Computed values

At the r²SCAN+rVV10 level, a surface Co atom (bonded to 9 Co, and to C and O of the adsorbate; 0.1 Å above the adsorbate-free surface's top heavy atom) beside intact adsorbed MeCHO on bare (0001)-oriented cobalt surface (coverage 1.19 per nm²) shows a shortest Co–Co bond length of 2.42 Å, a largest bonded Co–Co distance of 2.56 Å, a r(Co_surf–C_ads) of 1.99 Å and a r(Co_surf–O_ads) of 2.06 Å.